monoclinic HfO2 (P2_1/c, monoclinic), Ti_Hf–N_i complex, spin state with total moment 0 μB for defect charge -1 and 1 μB for defect charge -2, metastable form of the defect at charge -1; HISS (remark: one charge is never the lowest (negative U); such values missed their lab check); E_em for electron capture at q = -1 (vertical, if radiative): 1.30 eV; vertical photoionisation energy for electron release from charge state -2: 3.36 eV